r²SCAN predicts that a Zn atom (bonded to 4 O; 3.26 Å from the defect) at an O vacancy holding one H (charge -1; as H on metal; the missing O was bonded to 2 Ga and 1 Zn; nearest metals Ga at 1.6 Å, Zn at 1.7 Å, Ga at 2.1 Å, Ga at 3.1 Å and Zn at 3.5 Å) in InGaZnO4 quenched into the amorphous state at 3 K ps⁻¹ (remark: not checked against measurements; a learned potential made the glass; it may ionize in a larger cell; metals trap two of the electrons, and in HSE06 such forms are almost never as stable as charge +1; without the cell's charged background, about 0.2 eV higher per unit of positive charge; with the core hole its sign may differ) has a ΔEB(Zn 1s, initial state) with respect to the pristine-film Zn average of 0.12 eV and a change in the atom's initial-state Zn 1s binding energy on introducing the defect of -0.01 eV.